First-principles data

PBEsol on HSE06 geometries predicts that a Hf–O defect pair (Hf_{Zr}–O_{i}) in m-ZrO2 (charge +1, spin 1/2, about C1 symmetry, nucleus: Zr with 8 O at 2.10 to 2.30 Å, 2.19 Å from the atom with the most spin) (remark: this charge is never the stable one; the isotropic part is numerically unsure by about 3 MHz; the isotropic part lacks core polarization) has an isotropic ⁹¹Zr HFCC of 6.90 MHz.